| crystal | symmetry | functional | result |
|---|---|---|---|
| scheelite-type NaCeMo₂O₈ | I4̄ | r2SCAN+U | electron mass (in the ab plane) 2.8 m_e; electron mass (along c) 29 m_e |
| CrCoIrAl | F4̄3m | r2SCAN | states at the Fermi level per eV per atom of its element (Cr 3d) 0.72; states at the Fermi level per eV per atom of its element (Co 3d) 0.12; states at the Fermi level per eV per atom of its element (Ir 5d) 0.33; states at the Fermi level per eV per atom of its element (Al 3p) 0.093 |